Computed values

AlRh [Pm$\bar{3}$m, No. 221], Ca diffusion by exchange with a vacancy, substitutional on the Rh site, paired with a Rh vacancy, chemical potentials limited by the elemental phases or spontaneous vacancy formation, competing compounds neglected | RPBE on r2SCAN geometries (remark: the same calculation in r2SCAN missed its lab check; may not be converged with the cell's size; an upper bound; diffusion in real samples may be far faster) | Rh-rich activation energy for diffusion via equilibrium vacancies 4.56 eV | Al-rich activation energy for diffusion via equilibrium vacancies 2.97 eV
AlRu [Pm$\bar{3}$m, No. 221], Nb diffusion by exchange with a vacancy, starting pair Nb_Ru–V_Ru, lowest pair with Nb at Al's site, elemental or spontaneous-vacancy rich limits, no competing compounds | PBEsol on r2SCAN geometries (remark: the same calculation in r2SCAN missed its lab check; an upper bound; diffusion in real samples may be far faster) | Ru-rich activation energy for diffusion via equilibrium vacancies 4.01 eV | Al-rich activation energy for diffusion via equilibrium vacancies 2.76 eV
Zr [P6$_{3}$/mmc, No. 194], Ca diffusion by exchange with a vacancy, on the Zr sublattice, in a pair with one Zr vacancy | RPBE on r2SCAN geometries (remark: the same calculation in r2SCAN missed its lab check on differences between solutes) | activation energy of diffusion with equilibrium vacancies 2.57 eV | activation energy of diffusion at a fixed vacancy concentration 0.51 eV